DFT results

DFT-LDA gives Pt₂AgCu₅ (space group Cmmm) (biaxially strained by +0.75% in the (010) plane) (remark: doubtful) a near-Fermi-level density of states (DOS, window half-width ≈ 0.2 eV) of 0.376 states/eV per atom. DFT-LDA gives TiNiSi₄ (space group R3̄m) (+1% axial strain along [112̄0] at fixed cross-section) a near-Fermi-level density of states (DOS, window half-width ≈ 0.2 eV) of 0.341 states/eV per atom, an E(ε) − E(0) of 1.102 meV atom⁻¹ and a tension-positive uniaxial stress of 2.321 GPa. rVV10 gives NbPtS₂Se₂ (space group C2/m) a near-Fermi-level density of states (DOS, window half-width ≈ 0.2 eV) of 0.595 states/eV per atom. GGA-PBE predicts that 2H-TaS₂ (space group P6₃/mmc) has a near-Fermi-level density of states (DOS, window half-width ≈ 0.2 eV) of 0.748 states/eV per atom. TPSS predicts that Ti3BC2 (space group I4/mmm) (at 16 GPa) has a near-Fermi-level density of states (DOS, window half-width ≈ 0.2 eV) of 0.263 states/eV per atom. GGA-PBE predicts that Cu2NI (space group I-4m2) has a near-Fermi-level density of states (DOS, window half-width ≈ 0.2 eV) of 0.648 states/eV per atom and a mean Fermi velocity ⟨v_F⟩ of 3.435 10⁵ m/s. MS2 gives Na₂Cd₂CTe (space group Pmm2) a near-Fermi-level density of states (DOS, window half-width ≈ 0.2 eV) of 0.044 states/eV per atom. MS2 predicts that ZrTiSi₂ (space group Pmn2₁) (biaxially strained by +1% in the (001) plane) has a near-Fermi-level density of states (DOS, window half-width ≈ 0.2 eV) of 0.262 states/eV per atom.